DFT results

The point defect Rh<sub>Ge</sub> in zinc-blende GeSi was studied in DD-RSH-CAM, where its minimum Rh–Si interatomic distance in charge state +1 equals 2.32 angstrom, its Rh dopant offset from the lattice site at q = +1 equals 0.08 angstrom, its minimum Rh–Si interatomic distance in charge state 0 equals 2.29 angstrom, its Rh dopant offset from the lattice site at q = 0 equals 0.10 angstrom, its minimum Rh–Si interatomic distance in charge state -1 equals 2.25 angstrom and its Rh dopant offset from the lattice site at q = -1 equals 0.30 angstrom.